Simulation summary

When Mo(110): AlH2(N(CH3)2)* -> AlH(N(CH3)2)* + H* is calculated with harmonic transition-state theory on r2SCAN+rVV10//rev-vdW-DF2 (remark: the same calculation in rev-vdW-DF2 missed its lab check on barriers; a bond is so stretched that an adsorbate may be little more than its pieces), the log10 of the backward rate constant in s⁻¹ (300 °C, per site at unit coverages) is 10.5.
When the splitting of surface-bound C2H6 into 2 surface-bound CH3 fragments on silicon-terminated NiSi2(111) is calculated with harmonic transition-state theory on RPBE//rev-vdW-DF2, the log10 of the backward rate constant in s⁻¹ (300 °C, per site at unit coverages) is -11.9 and the log10 of the reaction probability per collision from the gas (300 °C) is -21.2.